DFT results

At the PBE+D3(BJ) level, trigonal Al5Ga3Te2Se3S3 (P3m1) shows a formation energy per atom of -0.6 eV per atom. According to PW91, tetragonal Pb3Si2C (I-4m2) has an average DOS within approximately ±0.2 eV of the Fermi level of 0.208 states/eV per atom. According to PBE+D3(BJ), a nanosheet of rhombohedral ordered AlTe0.5Se0.5 (R3m) (1 layer) has a me* of 0.45 m_e. At the GGA-PBE level, a (11-20) slab of hexagonal WSiC2 (P63mc) (6.2 Å film) shows an average nearest-neighbor distance of 1.893 Å, a geometric slab thickness excluding atomic radii of 4.801 Å and a shortest nearest-neighbor distance of 1.806 Å. At the r²SCAN level, Ga2AlAsSb2 (Imm2) shows an a-axis length of 4.239 Å, a unit-cell edge length b of 4.247 Å, a c-axis lattice parameter of 17.91 Å, a mass density of 4.994 g cm⁻³, an average nearest-neighbor distance of 2.572 Å and a shortest nearest-neighbor distance of 2.507 Å. When the (001) surface of Ni (Fm-3m) is measured, the work function is 5.22 eV ((001) face). According to GGA-PBE, a (001) slab of cubic Ni (Fm-3m) (15.8 Å film) has a work function of 4.9 eV. According to optB88-vdW, As(S) in O1-LiTiS2 (5.56% As) has an average DOS within approximately ±0.4 eV of the Fermi level of 0.445 states/eV per atom. According to HSE03, V(Mo)^0 (site 4 of 4) in monoclinic ordered MoS0.25Se1.75 (Cm) (24-atom cell) (remark: doubtful: the step to a band edge, which was taken from another method's bands, may not hold here) has a calculated energy gap between occupied and unoccupied states of 0.000 eV.